Simulation summary

crystal, space group, functional, remark, mixing enthalpy with respect to I-4 In5As4Sb and I-4 In5P4Sb [meV atom⁻¹]
ordered InAs0.4P0.4Sb0.2, P1, r2SCAN-L, doubtful: it includes the strain energy of another functional's geometry, 1.106